Simulation summary

## otherwise H-covered Si(001)-2×1, band of the Si-B stretch of BH2 bonded to Ge and Si (one mode per cell) at the reacting site after the step BH3(g) → BH2* + H* (at the two atoms of one dimer (bare Si and bare Ge)), 2.4 nm² cell
r2SCAN+rVV10 results
remark: not checked against measurements; other bonds also changed, which the equation doesn't show; the product may have lower forms
IR intensity per cell with the field normal to the surface: 0.9 km/mol

## pristine Ru(0001) slab, band of the symmetric Ti-Cl stretch of Cl bonded to Ru and Ti (mixed with the Ti-Cl stretch of Cl bonded to two Ru and Ti; Ru-Ti stretch of Ti bonded to three Cl and Ru; one mode per cell) at the reacting site after the step TiCl4 → TiCl3* + Cl*, 1.0 nm² cell
DFT (PBEsol) results
remark: not checked against measurements; the product may have lower forms
IR intensity per cell with the field normal to the surface: 5.9 km/mol

## hydroxyl-covered (0001) face of alpha-Al2O3 with 15.3 bridged OH groups/nm², band of the C-H stretch of CH bonded to two C (5 modes per cell) at the reacting site after the step O-H* + SiPh(OMe)3 → O-SiPh(OMe)2* + MeOH, 1.4 nm² cell
DFT (PBEsol) results
remark: not checked against measurements; the product may have lower forms
IR intensity per cell with the field normal to the surface: 3.5 km/mol

## β-Si3N4(0001) with NH2 and NH coverages of 6.0 and 6.0 nm⁻², band of the rock of NH2 bonded to two Si (one mode per cell) at the reacting site after the step N-MoCl4* + NH3 → N-MoCl3(NH2)* + HCl (earlier: MoCl5 binds at N-H and loses Cl as HCl; one surface proton had also moved), 1.5 nm² cell
DFT (PBEsol) results
remark: not checked against measurements; the product may have lower forms
IR intensity per cell with the field normal to the surface: 4.2 km/mol

## α-cristobalite SiO2(101) slab bearing 4.9 single silanols (≡Si-OH) per square nanometer of surface, band of the O-H stretch of OH bonded to Si (the higher in wavenumber of 2 such; one mode per cell) at the reacting site after the step Zn-O-H* + HfCl4 → Zn-O-HfCl3* + HCl (earlier: ZnMe2 binds at O-H and loses Me as CH4, then H2O replaces the grafted group's Me with OH, releasing CH4), 1.6 nm² cell
rev-vdW-DF2 results
remark: not checked against measurements; the product may have lower forms
IR intensity per cell with the field normal to the surface: 39 km/mol

## amorphous InGaZnO4 with a surface OH density of 6.9 nm⁻², band of the symmetric Si-Cl stretch of Cl bonded to Si (mixed with the Si-Si stretch of Si bonded to three Cl and Si; the highest in wavenumber of 3 such; one mode per cell) at the reacting site before the step O-H* + O-Si(SiCl3)Cl2* → (O)2Si(SiCl3)Cl* + HCl (earlier: Si2Cl6 binds at O-H and loses Cl as HCl; SiCl3 = trichlorosilyl), 1.2 nm² cell
rev-vdW-DF2 results
remark: not checked against measurements; one small patch, and a learned potential made the glass
IR intensity per cell with the field normal to the surface: 3.7 km/mol

## pristine Cu(111) slab, band of the skeletal bend at CH bonded to two C and Cu (2 modes per cell) at the reacting site after the step RuCp2 → Ru(C5H5)* + C5H5*, 0.9 nm² cell
DFT (PBEsol) results
remark: not checked against measurements; the product may have lower forms
IR intensity per cell with the field normal to the surface: 0.0 km/mol

## amorphous HfO2 with a surface OH density of 6.7 nm⁻², band of the O-H stretch of hydrogen-bonded OH bonded to Hf (one mode per cell) at the reacting site before the step O-H* + HfCl4 → O-HfCl3* + HCl, 1.2 nm² cell
rev-vdW-DF2 results
remark: not checked against measurements; one small patch, and a learned potential made the glass
IR intensity per cell with the field normal to the surface: 36 km/mol

## bare Mo(110), band of the antisymmetric stretch of H bonded to Mo and Si (mixed with the symmetric stretch of H bonded to Mo and Si; 2 modes per cell) at the reacting site before the step Cl* + SiH3* → SiH3Cl (earlier: SiH3Cl dissociates at its bond to Cl), 1.1 nm² cell
rev-vdW-DF2 results
remark: not checked against measurements
IR intensity per cell with the field normal to the surface: 1.9 km/mol

## bare Ir(111), band of the rock of CH3 bonded to Pt (mixed with the bend of CH bonded to two C and Pt; 5 modes per cell) at the reacting site after the step Pt(MeCp)Me3 → Pt(MeCp)Me2* + Me*, 1.0 nm² cell
DFT (PBEsol) results
remark: not checked against measurements; other bonds also changed, which the equation doesn't show; the product may have lower forms
IR intensity per cell with the field normal to the surface: 12 km/mol

## (10-10) face of AlN whose topmost Al atoms each carry one NH2 and whose topmost N atoms each carry one H, band of the antisymmetric Al-N stretch of NH bonded to three Al (one mode per cell) at the reacting site after the step N-H* + Hf(NEtMe)4 → N-Hf(NEtMe)3* + HNEtMe, 0.9 nm² cell
DFT (PBEsol) results
remark: not checked against measurements; the product may have lower forms
IR intensity per cell with the field normal to the surface: 2.5 km/mol

## (2×1)-O on W(110), 0.5 ML, threefold hollow adsorption, band of the W-O stretch of O bonded to Hf and three W (the 2nd highest in wavenumber of 3 such; one mode per cell) at the reacting site after the step HfCl4 → HfCl3* + Cl*, 1.1 nm² cell
r2SCAN+rVV10 results
remark: not checked against measurements; the product may have lower forms
IR intensity per cell with the field normal to the surface: 1.3 km/mol

## zinc-blende ZnS(110), with one H2S for each top Zn, a third of them split into SH and H, band of the S-H stretch of weakly hydrogen-bonded SH2 bonded to Zn (the 2nd highest in wavenumber of 3 such; one mode per cell) at the reacting site before the step S-H* + SiMe3(NMe2) → S-SiMe3* + HNMe2, 1.2 nm² cell
rev-vdW-DF2 results
remark: not checked against measurements
IR intensity per cell with the field normal to the surface: 24 km/mol

## pristine Al(111) slab, band of the umbrella of CH3 bonded to C (3 modes per cell) at the reacting site after the step Ru(dmbd)(CO)3 → Ru(dmbd)(CO)2* + CO* (dmbd = 2,3-dimethylbutadiene), 1.1 nm² cell
r2SCAN+rVV10 results
remark: not checked against measurements; the product may have lower forms
IR intensity per cell with the field normal to the surface: 1.9 km/mol

## clean (001) surface of Si0.25Ge0.75, 2×1-reconstructed, band of the Si-Si stretch of SiH bonded to two Cl and Si (mixed with the symmetric Si-Cl stretch of Cl bonded to Si; motion of the slab's own bonds; one mode per cell) at the reacting site after the step SiH2Cl2(g) → SiHCl2* + H* (at the two atoms of one dimer (bare Si and bare Si)), 2.5 nm² cell
r2SCAN+rVV10 results
remark: not checked against measurements; the product may have lower forms
IR intensity per cell with the field normal to the surface: 6.0 km/mol